Computed values

Zr diffusion along the coincidence interface of Cu(111) with N-terminated TiN(111), matched at 4:3 surface cells, rotated by 30°, TiN strained by -2.4% and -2.4% by PBEsol (remark: the same calculation in r2SCAN missed its lab check; an idealized interface) => energy penalty for substitutional occupancy by Zr relative to its most stable state there 0.01 eV, relative stability of the Zr_Cu–V_Cu pair (energy above the most stable Zr state there) 0.00 eV
Zr diffusion along the Σ5 (210)[001] symmetric tilt grain boundary in fcc Cu by PBEsol (remark: the same calculation in r2SCAN missed its lab check) => energy penalty for substitutional occupancy by Zr relative to its most stable state there 0.42 eV, relative stability of the Zr_Cu–V_Cu pair (energy above the most stable Zr state there) 0.00 eV, energy penalty for Zr as an interstitial or interstitialcy relative to its most stable state there 0.52 eV